Calculated properties

At the r2SCAN meta-GGA level, orthorhombic YAlC in Cmcm shows a root-mean-square Fermi velocity of 6.13 10⁵ m/s.
At the r2SCAN meta-GGA level, orthorhombic LaSiH in Cmcm shows a density of 5.13 g/cm³, an energy above competing phases of -79 meV/atom, a cohesive energy of 4.46 eV/atom and a states at Fermi level of 0.16 per eV per atom.
At the r2SCAN meta-GGA level, Ba2Au2Pb in P4/mbm shows a volume of 32.0 Å³ per atom.
At the PBEsol with the coupling to phonons level, CaZnAl3 in I4mm shows a Sommerfeld coefficient γ of 3.24 mJ/(mol K²).